Simulation summary

Task: estimate the HISS+SOC result for Sn2AuCu2Ag [I4mm].
Answer: density of states within about 0.2 eV of the Fermi level 0.266 states/eV per atom

Task: estimate the PET-MAD-S 1.6 (machine-learned potential) result for HfNbTi2N2 [Pm].
Answer: volume 13.2 Å³ per atom

Q: What does r2SCAN give for Cu2CdMg [Fm-3m]?
A: The electron-phonon coupling constant λ is 0.293 and the electrons' mean free path at 300 K is 19.73 nm.

Q: What does HSE06 give for CaHN [Pnma]?
A: The computed smallest direct gap is 3.483 eV.